First-principles data

| crystal | case | theory | remark | result |
|---|---|---|---|---|
| GaAs(110) surface, no adsorbates or surface termination groups | reaction InMe3 → InMe2* + Me* (dissociative adsorption), in-plane supercell area 1.35 nm² | r2SCAN+rVV10 | not checked against measurements | energy of adsorption before reaction, with negative values for bound states -1.16 eV; reaction energy relative to the separated reactants -1.81 eV |
| vitreous GeSe₂ | reaction Se-Se + CH3OH → Se-OCH3 + H-Se of one molecule with one Se-Se bond, representative 2.35 Å Se–Se bond, attacked Se with 1 Se + 1 Ge neighbours, leaving Se with 1 Se + 1 Ge at 97° to the bond | r2SCAN on r2SCAN+rVV10 geometries | not checked against measurements; a learned potential made the glass; includes a lasting rearrangement of the glass | initial-state energy (molecule next to the bond) referenced to the free gas and the bare glass -0.11 eV |
| vitreous ZrSiO₄ | one triplet O2 molecule, at one cell's bottleneck, in a ring of 1 Zr, 5 Si and 6 O atoms, centred 1.55 Å from the nearest atom of the undisturbed glass, closest contact O to Zr 2.33 Å | rev-vdW-DF2 on r2SCAN+rVV10 geometries | not checked against measurements; a learned potential made the glass; the search can miss sites where the gas takes an electron or reacts; a lower path may be missing | activation energy for permeation, from the gas phase to the top of the easiest path through the glass 2.09 eV; percolation barrier for diffusion through the glass, measured from the deepest site 2.20 eV |
| silicon (100)-(2×1) surface whose dimers each carry one NH₂ and one H, with NH₂ always on the same side of the row | etch step (*Si)2(*SiH)Si(NH2) + HCl(g) → (*Si)2SiCl(NH2) + *SiH2 (HCl breaking the Si-Si dimer bond), A_cell = 1.18 nm² | transition-state theory on RPBE//r2SCAN+rVV10 | r2SCAN+rVV10 missed its lab check on barriers; a higher saddle may lie on the way; a proton is already shared or passed in the adsorbed state | log10 k (k in s⁻¹, reaction from the adsorbed state, 25 °C) -6.7 |